Compound; Symmetry; Case; Theory; Remark; WF [eV]
Fe2Mn; I4/mmm; (001) surface, 21.1 Å film; DFT-PBEsol; doubtful; 4.79
CaBi2; Cmcm; (001) slab, 11.3-Å-thick slab; DFT-PBEsol; -; 3.81
NbSi2; -; (0001)-cut slab, approximately 9 Å thick, with Mo on the outermost Nb sites; DFT-PBE; -; 4.45
Nb3V2N5; Amm2; (010) slab, 14.3-Å-thick slab; DFT-PBEsol; -; 4.04
BaSi; Cmcm; (100) surface, 12.3 Å film; r2SCAN+SOC; -; 3.06
TiW2; P-3m1; (0001) slab, 11.0-Å-thick slab; DFT-PBEsol; -; 4.13
SrRu2As2; I4/mmm; (100) slab, 6.3-Å-thick slab; DFT (LDA); -; 4.24
β-SbO2; C2/c; (001) surface, 6.5 Å film; PBE+D3(BJ); -; 5.16